crystal; symmetry; system; method; remark; result
dissociation of MnI(CO)2 into Mn(CO)2 and I in the gas phase; -; -; CCSD(T)//ωB97X-D3(BJ); "not checked against measurements; spin-contaminated"; BDE(0 K) 3.04 eV
monoclinic ZrO2; P21/c; N_i, spin-1/2 center with charge +2 and roughly C1 symmetry; HSE06; -; "integrated spin density summed over all N sites 0.67 electrons; integrated spin density summed over all O sites 0.32 electrons; integrated spin density summed over all Zr sites 0.01 electrons"
wurtzite GaN; P63mc; Cr_Ga, charge 0, spin 3/2, about C1 symmetry, nucleus: Ga with 4 N at 1.94 to 1.96 Å, 3.21 Å from the atom with the most spin; HSE06; the isotropic part lacks core polarization; "smallest-magnitude principal value of the ⁶⁹Ga hyperfine tensor 16.2 MHz; ⁶⁹Ga A-tensor eigenvalue of intermediate magnitude 16.4 MHz; principal value of A(⁶⁹Ga) with the greatest magnitude 19.4 MHz"
H-terminated Si0.5Ge0.5(100)-(2×1) (one H per dimer atom); -; band of the bend of SiH bonded to two Ge and Si (4 modes per cell) at the reacting site before the step Si-H* + Hf(NMe2)4 → Si-Hf(NMe2)3* + HNMe2, slab model with a cell area of 1.2 nm²; rev-vdW-DF2; one random arrangement of the alloy; intensity-weighted centroid of the harmonic frequencies 585 cm-1
silanol-terminated SiO2(101) in the α-cristobalite structure, α_OH = 4.9 OH/nm² (single silanols only); -; "reaction O-AlMeCl* + H2O → O-AlCl(OH)* + CH4 (co-reactant's ligand exchange; following O-H* + AlMe2Cl → O-AlMeCl* + CH4; the grafted Al is bonded to one O and one OH of the surface), 1.63 nm² simulation cell"; ωB97M-V//r2SCAN+rVV10; r2SCAN+rVV10 missed its lab check on barriers; "E_a from the adsorbed state 1.35 eV; TS energy vs. separated reactants 0.31 eV; E_a,rev (from adsorbed products) 1.89 eV"
P replacing one Se atom in an isolated Janus WSSe monolayer of 2H type; -; -; rev-vdW-DF2; "a carrier spreads over the cell; not checked against measurements"; formation energy when neutral (from black P and solid Se) 1.36 eV
gaseous PtF; -; name: platinum monofluoride; ωB97M-V without VV10//ωB97X-D3(BJ); not checked against measurements; isotropic static electronic polarizability 4.78 Å3
[PdCl2(H2O)2] (solvent: water); -; singlet square-planar complex; ωB97M-V/SMD//B3LYP-D4 with no outer waters; -; "ε_HOMO -9.713 eV; orbital energy of the possibly diffuse LUMO -0.798 eV; gas-to-solution transfer energy (continuum solvent model) -125.6 kJ mol⁻¹; electric dipole moment 13.08 D"
silicon (100) surface, 2×1 dimer reconstruction, with one hydrogen atom on each dimer atom; -; reaction Si-H* + Si2Cl6 → Si-Si(SiCl3)Cl2* + HCl, 1.18 nm² periodic slab model; r2SCAN+rVV10; this method missed its lab check on barriers; "activation barrier relative to the adsorbed state 1.88 eV; apparent activation energy relative to the separated reactants 1.42 eV"
2H-WS2; P63/mmc; K_W, under the most favourable growth conditions for the dopant, Δμ_K = -2.6 eV and Δμ_W = -2.74 eV relative to the elemental phases; r2SCAN+rVV10 with HSE06 band edges; "the defect may not keep this charge in a larger cell; an unsure finite-size correction; not checked against measurements"; formation energy at the VBM for charge state -4 11.57 eV
Sn-alloyed polar Pca2₁ HfO2 with Sn on 18.8% of cation sites; -; zero stress, single Hf26Sn6O64 SQS, single domain, axis 1 ∥ long axis, axis 3 ∥ P (fluorite reference); r2SCAN+rVV10; not checked against measurements; "piezoelectric tensor element e33 -2.41 C/m2; piezoelectric tensor element e31 -3.54 C/m2; piezoelectric tensor element e32 -2.01 C/m2; piezoelectric tensor element e15 -0.56 C/m2; piezoelectric tensor element e24 0.29 C/m2"
the reaction CH3CH2CH3* → CH3CH2CH2* + H* on Si-terminated MnP-type RhSi(011) (axes b < a < c); -; -; harmonic transition-state theory on RPBE//rev-vdW-DF2; the reactant is unbound in this method, so this means little; "log10(k_f/s⁻¹) at 200 °C -1.4; log10(k_f/s⁻¹) at 300 °C 0.8; log10(k_f/s⁻¹) at 400 °C 2.4"
Si2N2O; Cmc21; O on N's site next to a vacancy of N, charge +1, spin 1/2, about C1 symmetry, nucleus: Si with 1 O at 1.61 Å and 2 N at 1.70 to 1.72 Å, with the most spin; HSE06; "this charge is never the stable one; the isotropic part lacks core polarization"; "isotropic ²⁹Si hyperfine parameter A_iso -366 MHz; ²⁹Si anisotropic hyperfine parameter b (with A∥ = a + 2b) -33.4 MHz"
gaseous GaF2(OH)⁻; -; doublet, anion of: difluoro(hydroxo)gallium; ωB97X-D3(BJ); -; "shortest distance from the central gallium atom to a ligand fluorine atom 1.831 Å; max. central atom-ligand distance d(Ga-F) 1.844 Å; interatomic distance d(Ga-O) 1.864 Å; ∠F–Ga–F 107 °; minimum F-Ga-O angle 104 °; largest ∠F–Ga–O 110 °"
Ge(100)-(2×1), with one H on each dimer atom; -; ordered monolayer of the alkyne C8H6 (Ge-H* + R-C≡CH → Ge-CH=CHR*, R = phenyl), 3.13 molecules per nm², 2 per cell; r2SCAN+rVV10 on rev-vdW-DF2 geometries; "this kind of calculation missed its lab check; such changes were mostly too negative"; work function change upon coating (vacuum level shift, no band bending) -0.79 eV
reduced-density amorphous InGaZnO4 (ρ = 4.75 g cm⁻³); -; "Zn atom (bonded to 4 O; 4.00 Å from the defect) at an O vacancy holding one H (charge -1; as H on metal; the missing O was bonded to 2 In and 1 Ga; nearest metals Ga at 1.9 Å, In at 2.0 Å, In at 3.1 Å, Zn at 3.1 Å and In at 3.8 Å)"; LAK on r2SCAN geometries; "such values missed their lab check; a learned potential made the glass; it may ionize in a larger cell; metals trap two of the electrons, and in HSE06 such forms are almost never as stable as charge +1"; ⁶⁷Zn quadrupolar coupling constant C_Q -15.1 MHz